First-principles data

dicalcium stannate(010) surface (space group Pbam, orthorhombic), 9.7 Å slab
functional: PBEsol
surface energy: 1.3 J/m2

InGaTe2 (space group I4/mcm), Zn substituting for Ga, 1 in 8
functional: PBEsol
lattice constant a: 8.184 Å
lattice constant c: 6.674 Å
mean distance from the doped site to its 4 nearest neighbours: 2.673 Å
change in volume per atom: -1.747 %